{"compound": "trigonal Ag2LaSn2Y(10-10) slab", "space_group": "#156", "system": "top layer AgSn, then LaY", "method": "r2SCAN meta-GGA", "mean surface energy γ [J m-2]": 1.29, "azimuthally averaged mean surface stress (tensile > 0) [N/m]": 0.9}